[LAK on r2SCAN geometries] amorphous InGaZnO4 of low density (5.24 g/cm³), H atom (neighbours In at 2.29 Å (which has 5 O); nearest O at 2.36 and 2.42 Å) with the most spin in its sphere at interstitial H (charge 0; as H on metal; nearest metals In at 2.3 Å, Ga at 3.1 Å, In at 3.1 Å, Zn at 3.2 Å and In at 3.2 Å) (remark: a learned potential made the glass; this form is never the stable one in HSE06): local s spin magnetization inside the PAW sphere = 0.322 electrons